Simulation summary

Crystal & Case & Theory & Remark & Result \\
\hline
a-SiO$_2$ surface, OH coverage 4.1 nm⁻² & etch step (*O)3SiF + H2O(g) → (*O)2SiF(OH) + *OH (H2O breaking the Si-O back bond), initial bond lengths at one Si site: Si–F 1.58 Å, Si–O 1.60, 1.61, 1.64 Å, cell area 1.45 nm² & r²SCAN+rVV10 & one patch of a glass that a learned potential made; one site of one small amorphous model; the reference surface relaxed to a lower form; the surface is metastable, as it has a lower form & Bader charge of the reacting Si atom at the transition state 3.35 e; Bader charge of the reacting H atom at the transition state 0.66 e \\
β-Si3N4(0001) with 6.0 NH2 and 6.0 NH per nm² & etch step (*N)SiF3 + H2O(g) → *NH + SiF3(OH)(g) (H2O breaking the last Si-N back bond; once the site has reacted with 2 HF; the site also has a dative bond), 1.50 nm² cell & r²SCAN+rVV10 & the reference surface relaxed to a lower form & Bader charge of the reacting Si atom at the transition state 3.33 e; Bader charge of the reacting N atom at the transition state -2.27 e; Bader charge of the reacting O atom at the transition state -1.29 e; Bader charge of the reacting H atom at the transition state 0.60 e \\